Simulation summary

r²SCAN+rVV10 run on trigonal Cr2Al [No. 164] finished: density = 5.45 g cm⁻³, atomization energy per atom = 3.90 eV/atom, total DOS at the Fermi energy = 0.04 per eV per atom; vs experiment: Cr2Al (I4/mmm): density = 5.633 g/cm³ (X-ray)
DFT-r2SCAN run on Er2CrFe2Ge5 [Ibam] (remark: 4f moments left out) finished: maximum atomic magnetic moment μ_max = 2.94 μB, magnetisation μ0M = 0.00 T, absolute DOS spin polarization at EF = 0.00 %, lowest energy among non-FM spin configurations, referenced to FM = -122 meV per magnetic atom